First-principles data

CaZn2F6 [Pnma] / HSE06 hybrid DFT / calculated least direct gap 6.95 eV
YPd4Al8 [I4/mmm] / r²SCAN+rVV10 / volume 15.9 Å³/atom
LaSeS5 [P1] / r²SCAN+rVV10 / shear modulus 9 GPa / Young's modulus 24 GPa
Li2CdGeO4 [Pmn2_1] / r²SCAN+rVV10 / bulk modulus 86 GPa